First-principles data

At the r²SCAN level, MgGa2SnAs4 in I-42m, no. 121 shows a net magnetic moment μ of 0.00 Bohr magnetons per atom.
At the HSE06+D3 level, Cu2SBr in I-42d, no. 122 shows a net magnetic moment μ of 0.25 Bohr magnetons per atom.
At the r2SCAN+rVV10 level, Mg(SH)I in P63mc, no. 186 shows a net magnetic moment μ of 0.00 Bohr magnetons per atom.
According to r²SCAN, lithium scandate (LiScO2) in I41/amd, no. 141 has a net magnetic moment μ of 0.00 Bohr magnetons per atom.
At the r2SCAN+rVV10 level, Tl2GeTeO6 in R3, no. 146 shows a net magnetic moment μ of 0.00 Bohr magnetons per atom.
According to r²SCAN, Sr2GeS4 in Ama2, no. 40 has a net magnetic moment μ of 0.00 Bohr magnetons per atom.
According to r2SCANh, PbZn11W12O48 in C2, no. 5 has a net magnetic moment μ of 0.00 Bohr magnetons per atom.
At the r²SCAN level, Nb3GaC in Cmcm shows a net magnetic moment μ of 0.00 Bohr magnetons per atom.
At the r2SCANh level, LaBi3Ni4O12 in P1, no. 1 shows a net magnetic moment μ of 0.00 Bohr magnetons per atom.
According to HSE06, calcium zirconium oxide (CaZrO3) in R3c, no. 161 has a net magnetic moment μ of 0.00 Bohr magnetons per atom.
According to r2SCAN+rVV10, CsAlTe3 in P21/c, no. 14 has a net magnetic moment μ of 0.00 Bohr magnetons per atom.
At the r²SCAN level, In3Al8BP12 in P1, no. 1 shows a net magnetic moment μ of 0.00 Bohr magnetons per atom.
At the r²SCAN level, Tl2MgTe2 in Ibam, no. 72 shows a net magnetic moment μ of 0.00 Bohr magnetons per atom.
According to r2SCAN+rVV10, AgGa5Se8 in Amm2, no. 38 has a net magnetic moment μ of 0.00 Bohr magnetons per atom.
At the r2SCAN0 level, Hf7ZrSn8F48 in Fm-3m shows a net magnetic moment μ of 0.00 Bohr magnetons per atom.
According to PBEsol, β-Nb2N in P-31m has a net magnetic moment μ of 0.00 Bohr magnetons per atom.